We ran r2SCAN+rVV10 on Ba7Nb4MoO20 (P3m1) and found that its magnetic moment is 0.0 μ_B/atom.

When CdGa4Sb4S (Cm) is calculated with r2SCAN+rVV10, the magnetic moment is 0.0 μ_B/atom.